RhLaSi (100) surface in P2_13, no. 198 | r2SCAN+rVV10 | work function φ 3.3 eV
ordered K0.5Li0.5NbO3 (11-20) surface in R3, no. 146 | r2SCAN+rVV10 | ionization potential (semilocal DFT) 6.67 eV | electron affinity Eea calculated with a semilocal XC functional 3.24 eV
AlAu2 (111) surface in Fm-3m, no. 225 | r2SCAN+rVV10 | work function φ 4.8 eV
Cu3Au-type Ir3Pa | r²SCAN | magnetic moment per atom 0.0 μB per atom